[r2SCAN+U+rVV10] CsV2Br6 (C2/m, monoclinic): electric field gradient V_zz at Cs = -7.06 ×10²¹ V/m², Cs-site field-gradient asymmetry parameter = 0.04, modulus of the cesium nuclear quadrupole coupling e²Qq/h = 0.586 MHz, position of the highest-frequency peak in the cesium NQR spectrum = 0.126 MHz, electric field gradient V_zz at V = 3.27 ×10²¹ V/m², V-site field-gradient asymmetry parameter = 0.01
[r²SCAN] SrPdVO5 (P-1): volume per atom = 13.5 Å³/atom
[r²SCAN] AgNb(AsO4)2 (P-3m1, trigonal): electric field gradient V_zz at As = -14.1 ×10²¹ V/m², As-site field-gradient asymmetry parameter = 0.00, modulus of the arsenic nuclear quadrupole coupling e²Qq/h = 106 MHz, position of the highest-frequency peak in the arsenic NQR spectrum = 52.9 MHz
[r2SCAN+rVV10] K2Li2UTe4 (C2/m, monoclinic): normalized first moment of the occupied Te 5s projected density of states about the VBM = -10.11 eV, number of 5p electrons per tellurium atom in filled states = 4.8, normalized first moment of the occupied Te 5p projected density of states about the VBM = -1.68 eV